Calculated properties

SrMnSi, (100) film, about 10 Å thick (on the ordered crystal's own axes); r²SCAN; net magnetization: 0.86 μB per atom
Na3Sr3Sb2Bi, (10-10)-cut slab, around 14 Å in thickness, indices relative to the ordered structure's axes, outermost Sr exchanged for Eu; r²SCAN; net magnetization: 0.78 μB per atom
TmSeO3Cl (space group Pnma); HSE; net magnetization: 0.33 μB per atom
rhombohedral CrAlF6 (space group R-3), (11-20) surface, film 9.9 angstroms in thickness; LDA; net magnetization: 0.38 μB per atom
orthorhombic Pt3Ni4 (space group Immm), (0 1 0) surface, film 5.4 angstroms in thickness; GGA-PBEsol; net magnetization: 0.62 μB per atom
CuMnBiSe3 (space group P21/m), (010) surface, 7.8 Å film; HISS (remark: not the ground state); net magnetization: 0.83 μB per atom
RuCo2Ni2 (space group C2/m), (100) surface, 7.2 Å film; HSE; net magnetization: 1.37 μB per atom
orthorhombic Pd2Ni (space group Immm), (0 1 0) surface, film 9.2 angstroms in thickness; GGA-PBEsol; net magnetization: 0.49 μB per atom